DFT results

| Formula | Symmetry | Case | Method | Remark | Result |
|---|---|---|---|---|---|
| a shorted capacitor of wurtzite AlN (0001) between V(110) electrodes | - | 8 cation planes thick, bcc V strained to fit the film, abrupt single-domain model, planes counted from the interface that the polarization points away from | r2SCAN+rVV10 | not checked against measurements | local density of states at the Fermi energy in cation plane 1 0.014 per eV per cation; local density of states at the Fermi energy in cation plane 2 0.00092 per eV per cation; local density of states at the Fermi energy in cation plane 3 9.8e-05 per eV per cation; local density of states at the Fermi energy in cation plane 4 1.5e-05 per eV per cation; local density of states at the Fermi energy in cation plane 5 3.8e-05 per eV per cation; local density of states at the Fermi energy in cation plane 6 0.00038 per eV per cation |
| H₂O on OH/H-terminated GaN(101̄0), one OH per top Ga and one H per top N | - | intact molecule, surface coverage 1.01 nm^-2 | r2SCAN+rVV10 | - | shortest O-H···O hydrogen bond length, from the adsorbate's H to the acceptor 1.71 Å; largest change in oxygen-hydrogen bond length on adsorption 0.029 Å |
| gaseous BOI | - | name: iodooxoboron | binary-encounter-Bethe (BEB) theory on Hartree-Fock orbitals with an ωB97M-V threshold | not checked against measurements | σ_ion (total, electron impact, 12 eV) 0.295 Å²; σ_ion (total, electron impact, 15 eV) 1.19 Å²; σ_ion (total, electron impact, 20 eV) 2.99 Å²; σ_ion (total, electron impact, 30 eV) 5.31 Å²; σ_ion (total, electron impact, 50 eV) 7.05 Å²; σ_ion (total, electron impact, 70 eV) 7.33 Å² |
| bare (0001) face of cobalt | - | reaction Ru(EtCp)2 → Ru(EtCp)* + EtCp* (Ru(EtCp)2 = bis(ethylcyclopentadienyl)ruthenium) at a full inhibitor layer of aniline (bound by aniline → C6H6N* + ½ H2; 2.0 per nm²), less one molecule per cell,, A = 1.47 nm², P = 10 Pa | transition-state theory on r2SCAN+rVV10 | not checked against measurements; from a constrained structure, not a true saddle; the product can fall back, so it assumes a further step that takes 1 s; the top may be a constrained point on the way into the layer; with estimated vibrations | log10 of the net turnover frequency in s⁻¹ at 150 °C, neglecting competing reactions 4.0; log10 of the net turnover frequency in s⁻¹ at 250 °C, neglecting competing reactions 2.8; log10 of the net turnover frequency in s⁻¹ at 350 °C, neglecting competing reactions 0.4 |
| adsorbed SiBr₃I on the silicon-terminated (210) surface of TiSi (indexed with b < c < a) | - | - | detailed balance with unit sticking on rev-vdW-DF2 | this method missed its lab check on binding energies; some starts fell apart, so it may be short-lived | log10(k_des/s⁻¹) at 200 °C 7.5; log10(k_des/s⁻¹) at 300 °C 9.1; log10(k_des/s⁻¹) at 400 °C 10.2 |
| V_O near the interface of Al₂O₃ with cation-terminated In₀.₅Ga₀.₅As(001) | - | 3.3 Å into the amorphous Al2O3 from interface 2, the lower cation-terminated (001) face of In0.5Ga0.5As against Al2O3, at a site bonded to 3 Al, Fermi level at the VBM of In0.5Ga0.5As, against O2 molecules | HSE06 | one site in one model; not checked against measurements | E_form(q = +1) 6.18 eV; E_form(q = 0) 6.55 eV |
| isolated slab with 2 metal-atom layers built from bulk P21/c HfO₂ in the (1̄11) orientation | - | 2 F in place of one O, substitution density 4 per 44 Å² on each surface | HSE06 on r2SCAN+rVV10 geometries | not checked against measurements; it may have no barrier to the lower form; only metastable; the k-mesh can miss a band edge | two-surface average ionization energy (IE) 11.00 eV; electron affinity χ (two-surface average) 4.30 eV; calculated electronic band gap (counting any surface states) 6.70 eV |
| reaction Co(tmeda)(C2H4)Cl* → Co(tmeda)Cl* + C2H4* on Al/Co-terminated CoAl(110) | - | tmeda: tetramethylethylenediamine | RPBE//rev-vdW-DF2 | a pose with a barely broken bond is lower; may include the slab's own magnetism | energy barrier for the surface reaction from the adsorbed initial state 0.12 eV |
| the gas-phase dissociative ionization e⁻ + SbMe2(iPr) → SbMe2 + iPr⁺ + 2 e⁻ | - | - | B2GP-PLYP-D3(BJ)//ωB97X-D3(BJ) | not checked against measurements | thermodynamic threshold energy at 0 K 9.55 eV |
| the gas-phase dissociative electron attachment e⁻ + Ir(EtCp)(cod) → Ir(EtCp)⁻ + cod | - | cod: 1,5-cyclooctadiene | B2GP-PLYP-D3(BJ)//ωB97X-D3(BJ) | not checked against measurements | thermodynamic threshold energy at 0 K 4.59 eV |
| H loss from adsorbed SiH₄ to give SiH₃* and H* on the Co/Si termination of CoSi(100) after preadsorption of 8.5 Cl atoms nm⁻² | - | in-plane cell area 1.17 nm² | harmonic transition-state theory on RPBE//rev-vdW-DF2 | the surface itself rearranges | log₁₀(k_−1/s⁻¹), reverse step, per site with θ = 1 for each reacting adsorbate, T = 300 °C 8.0; log10 of the reactive uptake coefficient at 300 °C, excluding site blocking by the layer -18.6 |
| cubic boron nitride (BN) | F4̄3m | vacancy–H defect pair (V_N–Hᵢ), lowest-energy configuration for each charge state | HSE06 | not checked against measurements | lowest eigenvalue of the elastic dipole tensor in charge state 0 (positive for lattice expansion) -7.1 eV; middle principal value of the elastic dipole tensor P_ij at q = 0 (positive = expands the crystal) -7.1 eV; elastic dipole tensor, max. principal value (q = 0, > 0 for expansion) 24.7 eV |
| dissociation of POBr into PO and Br in the gas phase | - | - | PBE0-D3(BJ)//ωB97X-D3(BJ) | not checked against measurements | 0 K bond dissociation energy 3.16 eV |
| β-Si₃N₄(0001) surface terminated with 6.0 NH₂ and 6.0 NH per nm² | - | band of the rock of NH2 bonded to Si (2 modes per cell) at the reacting site before the step N-H* + SiMe3Cl → N-SiMe2Cl* + CH4, in-plane cell area of 1.5 nm² | rev-vdW-DF2 | not checked against measurements; less sure, as it couples to atoms that were held | infrared intensity I_⊥ (per cell, field perpendicular to the surface plane) 2.9 km/mol |
| amorphous In-Ga-Zn-O (In:Ga:Zn = 3:1:2) | - | Ga atom (neighbours O at 1.82, 1.85 and 1.88 Å; H at 1.59 Å; nearest metal Ga at 2.93 Å; 1.59 Å from the defect) at an O vacancy holding one H (charge +1; as H on metal; the missing O was bonded to 1 In, 1 Ga and 2 Zn; nearest metals Ga at 1.7 Å, In at 2.2 Å, Zn at 2.9 Å, Zn at 3.0 Å and Zn at 3.0 Å) | r2SCAN | such values missed their lab check; a learned potential made the glass; includes a lasting rearrangement of the glass | quadrupole interaction constant C_Q of the ⁷¹Ga nucleus 13.9 MHz; quadrupolar asymmetry 0.39 |
| amorphous Al2O3 with 7.2 F per nm² | - | reaction AlBr* + 2 F* → Al vacancy + AlF2Br(g) at a top Al atom (originally bonded to 2 O and 2 F), 1.11 nm² cell | rev-vdW-DF2//r2SCAN+rVV10 | not checked against measurements; one patch of a glass that a learned potential made; the surface is metastable, as it has a lower form | desorption energy of the volatile etch product 2.74 eV |
| monoclinic indium gallium zinc oxide (InGaZnO₄) | P2/m | Mg–O defect pair (Mg_Zn–Oᵢ), Ga and Zn ordered in rows, charge +1, spin 1/2, about Cs symmetry, nucleus: Mg with 6 O at 1.97 to 2.13 Å, part of the defect, 2.12 Å from the atom with the most spin | PBEsol on HSE06 geometries | - | C_Q(²⁵Mg) 4.01 MHz; net unpaired spin inside the atomic Voronoi polyhedron -0.003 electrons |
| gas-phase reaction Al(CH3CH(CH2)CH3)2(CH3O) → Al(CH3CH(CH2)CH3)(CH3O)(CH3) + CH3CHCH2 | - | - | transition-state theory on ωB97M(2)//PBE0-D3(BJ) with Lindemann falloff | the same calculation in ωB97M-V missed its lab check on main-group rates | log10 of the rate coefficient in s⁻¹ at 300 °C with N₂ as bath gas at 100 Pa -2.5 |
| H₃PO₄-mediated aqueous-phase hydrolysis of the Si–N linkage in Si(OH)-NH at one vertex of a cage-like silicon nitride cluster, Si₄(NH)₆, carrying H at its other vertices | - | 3 extra explicit H2O, [etchant] = 1 M, second alternative to the lowest path found, associative | LC-ωPBE-D3(BJ)/SMD//B3LYP-D4 | this method missed its lab check; the vibrations don't confirm a saddle; ωB97M-V's Si-N barriers are far below those from measured etch rates | free energy of activation ΔG_act (25 °C, max. rise from reactants or any prior minimum) 65.4 kJ mol⁻¹ |
| bare W(110) | - | MoCl5 adsorbed on a full inhibitor layer of 1-hexene (bound by BuCHCH2 → C6H11* + ½ H2; 3.4 per nm²), less one molecule per cell,, 1.48 nm² cell, gas at 10 Pa | transition-state theory on rev-vdW-DF2//r2SCAN+rVV10 | not checked against measurements; with estimated vibrations | log₁₀ of the equilibrium fractional surface coverage of the undissociated molecule at 400 °C, reactions excluded 0.0 |
| an extra Mo atom in amorphous SiOCN with 11% H | - | charge +3, Fermi level at mid-gap, mean over cells' lowest sites | r2SCAN | not checked against measurements; the glass is a bond-switching model; the glass settled further in some cells | formation energy with μ_Mo = E(bulk Mo) 7.93 eV; solution energy relative to an isolated Mo atom 2.32 eV |
| amorphous In-Ga-Zn-O (In:Ga:Zn = 2:1:2) | - | Zn atom (neighbours O at 1.98, 2.01, 2.06 and 2.11 Å; nearest metal In at 2.97 Å; 2.02 Å from the defect) at an O vacancy (charge +1; the missing O was bonded to 2 Ga and 1 Zn; nearest metals Ga at 1.7 Å, Zn at 2.0 Å, Ga at 2.3 Å, Zn at 3.0 Å and In at 3.1 Å) | HSE06 on r2SCAN geometries | not checked against measurements; a learned potential made the glass; it may ionize in a larger cell; the isotropic part lacks core polarization; this form is never the stable one in HSE06 | a_iso(⁶⁷Zn) 28.0 MHz; ⁶⁷Zn hyperfine coupling A_xx (smallest-magnitude principal value) 24.1 MHz; intermediate-magnitude principal component of the zinc-67 hyperfine interaction 25.4 MHz; principal ⁶⁷Zn HFCC (largest in magnitude) 34.5 MHz |
| Ti(NH)I₄(ads) → Ti(NH)I₃(ads) + I(ads) on TiN(100) with mixed N/Ti termination | - | - | optB88-vdW//rev-vdW-DF2 | the same calculation in rev-vdW-DF2 missed its lab check; the barrier may be too low, as DFT didn't follow the whole path | energy barrier for the surface reaction from the adsorbed initial state 0.22 eV |
| (CH₃)₃CN* → CH₃C(CH₂)(CH₃)N* + H* on the Mo/N-terminated β-Mo₂N(001) surface | - | - | r2SCAN+rVV10//rev-vdW-DF2 | not checked against measurements | reaction energy E_rxn, non-interacting separate adsorbates -0.05 eV |